DFT results

formula & case & method & remark & result \\
\hline
Ba + W system (two neutral atoms in free space) & spin-polarized (unrestricted), lowest state found & scalar-relativistic r2SCAN & - & net unpaired electron count at an internuclear distance of 0.4 Å 0.00; net unpaired electron count at an internuclear distance of 0.45 Å 0.00; net unpaired electron count at an internuclear distance of 0.5 Å 0.00; net unpaired electron count at an internuclear distance of 0.6 Å 0.00; net unpaired electron count at an internuclear distance of 0.8 Å 0.00; net unpaired electron count at an internuclear distance of 0.9 Å 0.00 \\
Ru + W system (two neutral atoms in free space) & spin-polarized (unrestricted), lowest state found & scalar-relativistic MP2 & unlike r2SCAN's & net unpaired electron count at an internuclear distance of 1.5 Å 0.00; net unpaired electron count at an internuclear distance of 1.6 Å 0.00; net unpaired electron count at an internuclear distance of 1.8 Å 0.00 \\
Mg + Hg system (two neutral atoms in free space) & spin-polarized (unrestricted), lowest state found & scalar-relativistic r2SCAN & - & net unpaired electron count at an internuclear distance of 0.6 Å 0.00; net unpaired electron count at an internuclear distance of 0.7 Å 0.00; net unpaired electron count at an internuclear distance of 0.8 Å 2; net unpaired electron count at an internuclear distance of 0.9 Å 4; net unpaired electron count at an internuclear distance of 1 Å 4; net unpaired electron count at an internuclear distance of 1.2 Å 2 \\
an isolated pair of neutral Mo and In atoms & lowest electronic state found, spin-unrestricted & scalar-relativistic r2SCAN & - & net unpaired electron count at an internuclear distance of 0.35 Å 3; net unpaired electron count at an internuclear distance of 0.4 Å 3; net unpaired electron count at an internuclear distance of 0.45 Å 3; net unpaired electron count at an internuclear distance of 0.5 Å 5; net unpaired electron count at an internuclear distance of 0.6 Å 1; net unpaired electron count at an internuclear distance of 0.7 Å 1 \\
O + Hf system (two neutral atoms in free space) & spin-polarized (unrestricted), lowest state found & scalar-relativistic r2SCAN & spin-contaminated, so the true ground state's may differ & net unpaired electron count at an internuclear distance of 1.4 Å 0.00; net unpaired electron count at an internuclear distance of 1.5 Å 0.00 \\
Zn + Os system (two neutral atoms in free space) & spin-polarized (unrestricted), lowest state found & scalar-relativistic MP2 & unlike r2SCAN's & net unpaired electron count at an internuclear distance of 1.4 Å 0.00; net unpaired electron count at an internuclear distance of 1.8 Å 2 \\
Na + Ba system (two neutral atoms in free space) & spin-polarized (unrestricted), lowest state found & scalar-relativistic ωB97M-V & unlike r2SCAN's & net unpaired electron count at an internuclear distance of 0.5 Å 3; net unpaired electron count at an internuclear distance of 0.9 Å 1 \\
Tc + Ag system (two neutral atoms in free space) & spin-polarized (unrestricted), lowest state found & scalar-relativistic Hartree-Fock & unlike r2SCAN's & net unpaired electron count at an internuclear distance of 2.4 Å 6 \\
Mn + Bi system (two neutral atoms in free space) & spin-polarized (unrestricted), lowest state found & scalar-relativistic Hartree-Fock & unlike r2SCAN's & net unpaired electron count at an internuclear distance of 1.1 Å 4; net unpaired electron count at an internuclear distance of 1.3 Å 6 \\
Br + Pb system (two neutral atoms in free space) & spin-polarized (unrestricted), lowest state found & scalar-relativistic r2SCAN & - & net unpaired electron count at an internuclear distance of 0.8 Å 1; net unpaired electron count at an internuclear distance of 0.9 Å 1; net unpaired electron count at an internuclear distance of 1 Å 1; net unpaired electron count at an internuclear distance of 1.1 Å 1; net unpaired electron count at an internuclear distance of 1.2 Å 1; net unpaired electron count at an internuclear distance of 1.3 Å 1 \\
H + Si system (two neutral atoms in free space) & spin-polarized (unrestricted), lowest state found & scalar-relativistic Hartree-Fock & unlike r2SCAN's & net unpaired electron count at an internuclear distance of 0.6 Å 3 \\
Cd + Ta system (two neutral atoms in free space) & spin-polarized (unrestricted), lowest state found & scalar-relativistic r2SCAN & - & net unpaired electron count at an internuclear distance of 1.6 Å 5; net unpaired electron count at an internuclear distance of 1.8 Å 5; net unpaired electron count at an internuclear distance of 2 Å 5; net unpaired electron count at an internuclear distance of 2.2 Å 5; net unpaired electron count at an internuclear distance of 2.4 Å 5; net unpaired electron count at an internuclear distance of 2.6 Å 5 \\
Cr + Zr system (two neutral atoms in free space) & spin-polarized (unrestricted), lowest state found & scalar-relativistic r2SCAN & - & net unpaired electron count at an internuclear distance of 1.4 Å 0.00; net unpaired electron count at an internuclear distance of 1.5 Å 2; net unpaired electron count at an internuclear distance of 1.6 Å 2 \\
an isolated pair of neutral F and Cd atoms & lowest electronic state found, spin-unrestricted & scalar-relativistic PBE0 & unlike r2SCAN's & net unpaired electron count at an internuclear distance of 0.25 Å 1; net unpaired electron count at an internuclear distance of 0.3 Å 1 \\
Co + Cu system (two neutral atoms in free space) & spin-polarized (unrestricted), lowest state found & scalar-relativistic r2SCAN & - & net unpaired electron count at an internuclear distance of 0.6 Å 2; net unpaired electron count at an internuclear distance of 0.7 Å 2; net unpaired electron count at an internuclear distance of 0.9 Å 4; net unpaired electron count at an internuclear distance of 1.2 Å 0.00; net unpaired electron count at an internuclear distance of 1.3 Å 2; net unpaired electron count at an internuclear distance of 1.4 Å 2 \\
an isolated pair of neutral H and Y atoms & lowest electronic state found, spin-unrestricted & scalar-relativistic ωB97M-V & unlike r2SCAN's & net unpaired electron count at an internuclear distance of 0.05 Å 2; net unpaired electron count at an internuclear distance of 0.07 Å 2; net unpaired electron count at an internuclear distance of 0.1 Å 2; net unpaired electron count at an internuclear distance of 0.125 Å 2; net unpaired electron count at an internuclear distance of 0.15 Å 2; net unpaired electron count at an internuclear distance of 0.2 Å 2 \\
an isolated pair of neutral I and Re atoms & lowest electronic state found, spin-unrestricted & scalar-relativistic Hartree-Fock & unlike r2SCAN's & net unpaired electron count at an internuclear distance of 0.6 Å 2; net unpaired electron count at an internuclear distance of 1.4 Å 4; net unpaired electron count at an internuclear distance of 1.5 Å 4; net unpaired electron count at an internuclear distance of 1.6 Å 4; net unpaired electron count at an internuclear distance of 2.2 Å 6 \\
Y + Lu system (two neutral atoms in free space) & spin-polarized (unrestricted), lowest state found & scalar-relativistic r2SCAN & - & net unpaired electron count at an internuclear distance of 0.8 Å 2; net unpaired electron count at an internuclear distance of 0.9 Å 2; net unpaired electron count at an internuclear distance of 1 Å 0.00; net unpaired electron count at an internuclear distance of 1.1 Å 0.00; net unpaired electron count at an internuclear distance of 1.2 Å 2; net unpaired electron count at an internuclear distance of 1.3 Å 4 \\
Mg + Lu system (two neutral atoms in free space) & spin-polarized (unrestricted), lowest state found & scalar-relativistic MP2 & unlike r2SCAN's & net unpaired electron count at an internuclear distance of 0.9 Å 1; net unpaired electron count at an internuclear distance of 2 Å 3; net unpaired electron count at an internuclear distance of 2.2 Å 3 \\
Zn + Zr system (two neutral atoms in free space) & spin-polarized (unrestricted), lowest state found & scalar-relativistic r2SCAN & - & net unpaired electron count at an internuclear distance of 1.3 Å 4; net unpaired electron count at an internuclear distance of 1.4 Å 4; net unpaired electron count at an internuclear distance of 1.5 Å 4; net unpaired electron count at an internuclear distance of 1.6 Å 4; net unpaired electron count at an internuclear distance of 1.8 Å 4; net unpaired electron count at an internuclear distance of 2 Å 4 \\
an isolated pair of neutral Ga and Te atoms & lowest electronic state found, spin-unrestricted & scalar-relativistic r2SCAN & - & net unpaired electron count at an internuclear distance of 0.8 Å 1; net unpaired electron count at an internuclear distance of 0.9 Å 1; net unpaired electron count at an internuclear distance of 1 Å 1; net unpaired electron count at an internuclear distance of 1.1 Å 1; net unpaired electron count at an internuclear distance of 1.2 Å 1; net unpaired electron count at an internuclear distance of 1.3 Å 1 \\
Si + Xe system (two neutral atoms in free space) & spin-polarized (unrestricted), lowest state found & scalar-relativistic ωB97M-V & unlike r2SCAN's & net unpaired electron count at an internuclear distance of 0.25 Å 0.00 \\
an isolated pair of neutral Li and Ti atoms & lowest electronic state found, spin-unrestricted & scalar-relativistic r2SCAN & - & net unpaired electron count at an internuclear distance of 0.7 Å 1; net unpaired electron count at an internuclear distance of 0.8 Å 1; net unpaired electron count at an internuclear distance of 0.9 Å 1; net unpaired electron count at an internuclear distance of 1 Å 1; net unpaired electron count at an internuclear distance of 1.1 Å 3; net unpaired electron count at an internuclear distance of 1.2 Å 3 \\
H + K system (two neutral atoms in free space) & spin-polarized (unrestricted), lowest state found & scalar-relativistic r2SCAN & - & net unpaired electron count at an internuclear distance of 0.05 Å 0.00; net unpaired electron count at an internuclear distance of 0.07 Å 0.00; net unpaired electron count at an internuclear distance of 0.2 Å 2; net unpaired electron count at an internuclear distance of 0.25 Å 2; net unpaired electron count at an internuclear distance of 0.4 Å 0.00; net unpaired electron count at an internuclear distance of 0.45 Å 0.00 \\
Ge + Sr system (two neutral atoms in free space) & spin-polarized (unrestricted), lowest state found & scalar-relativistic Hartree-Fock & unlike r2SCAN's & net unpaired electron count at an internuclear distance of 0.8 Å 4; net unpaired electron count at an internuclear distance of 2 Å 2 \\
C + Kr system (two neutral atoms in free space) & spin-polarized (unrestricted), lowest state found & scalar-relativistic LDA & unlike r2SCAN's & net unpaired electron count at an internuclear distance of 0.3 Å 0.00; net unpaired electron count at an internuclear distance of 0.45 Å 0.00; net unpaired electron count at an internuclear distance of 0.5 Å 0.00 \\
He + Mo system (two neutral atoms in free space) & spin-polarized (unrestricted), lowest state found & scalar-relativistic r2SCAN & - & net unpaired electron count at an internuclear distance of 0.3 Å 4; net unpaired electron count at an internuclear distance of 0.35 Å 4; net unpaired electron count at an internuclear distance of 0.4 Å 4; net unpaired electron count at an internuclear distance of 0.45 Å 2; net unpaired electron count at an internuclear distance of 0.5 Å 2; net unpaired electron count at an internuclear distance of 0.6 Å 2 \\
Ne + Si system (two neutral atoms in free space) & spin-polarized (unrestricted), lowest state found & scalar-relativistic r2SCAN & - & net unpaired electron count at an internuclear distance of 0.1 Å 0.00; net unpaired electron count at an internuclear distance of 0.125 Å 0.00; net unpaired electron count at an internuclear distance of 0.15 Å 0.00; net unpaired electron count at an internuclear distance of 0.2 Å 0.00; net unpaired electron count at an internuclear distance of 0.25 Å 0.00; net unpaired electron count at an internuclear distance of 0.3 Å 0.00 \\
isolated neutral S–S diatomic system & spin-polarized (unrestricted), lowest state found & scalar-relativistic CCSD(T) & unlike r2SCAN's & net unpaired electron count at an internuclear distance of 0.4 Å 2; net unpaired electron count at an internuclear distance of 0.45 Å 2; net unpaired electron count at an internuclear distance of 0.5 Å 2; net unpaired electron count at an internuclear distance of 0.6 Å 2; net unpaired electron count at an internuclear distance of 0.7 Å 2 \\
V + In system (two neutral atoms in free space) & spin-polarized (unrestricted), lowest state found & scalar-relativistic ωB97M-V & unlike r2SCAN's & net unpaired electron count at an internuclear distance of 0.4 Å 0.00; net unpaired electron count at an internuclear distance of 0.45 Å 0.00; net unpaired electron count at an internuclear distance of 1.1 Å 2; net unpaired electron count at an internuclear distance of 1.2 Å 2; net unpaired electron count at an internuclear distance of 1.3 Å 2; net unpaired electron count at an internuclear distance of 1.4 Å 2 \\
Sc + Zr system (two neutral atoms in free space) & spin-polarized (unrestricted), lowest state found & scalar-relativistic CCSD(T) & unlike r2SCAN's & net unpaired electron count at an internuclear distance of 2.2 Å 1 \\
an isolated pair of neutral I and Os atoms & lowest electronic state found, spin-unrestricted & scalar-relativistic r2SCAN & - & net unpaired electron count at an internuclear distance of 1 Å 1; net unpaired electron count at an internuclear distance of 1.1 Å 1; net unpaired electron count at an internuclear distance of 1.2 Å 3; net unpaired electron count at an internuclear distance of 1.3 Å 3; net unpaired electron count at an internuclear distance of 1.4 Å 1; net unpaired electron count at an internuclear distance of 1.5 Å 1 \\